Calculated properties

| formula | space group | method | remark | energy of mixing ΔE_mix (reference states: Sc₄InAl₃N₈ and Sc₄InGa₃N₈, both in space group P2/m) [meV per atom] |
|---|---|---|---|---|
| ordered Sc₀.₅In₀.₁₂₅Al₀.₂₅Ga₀.₁₂₅N | P2/m | rev-vdW-DF2 | doubtful: it includes the strain energy of another functional's geometry | -0.123 |